First-principles data

Pt diffusion by exchange with a vacancy in TiSi in No. 62 (replacing silicon, paired with a silicon vacancy, with b < c < a) was studied in RPBE on r2SCAN geometries (remark: not checked against measurements; an upper bound; activation energies built on it missed their lab check), where its diffusion barrier along [010] equals 2.93 eV, its upper bound on the migration barrier for three-dimensional diffusion equals 2.94 eV and its highest transition-state energy among the impurity hops, referenced to the ground-state impurity–vacancy complex equals 0.65 eV.
Fe diffusion by exchange with a vacancy in HfN in No. 225 (replacing hafnium, with a hafnium-site vacancy as its partner) was studied in PBEsol on r2SCAN geometries (remark: not checked against measurements; activation energies built on it missed their lab check), where its migration barrier in all three dimensions equals 3.13 eV and its highest transition-state energy among the impurity hops, referenced to the ground-state impurity–vacancy complex equals 3.13 eV.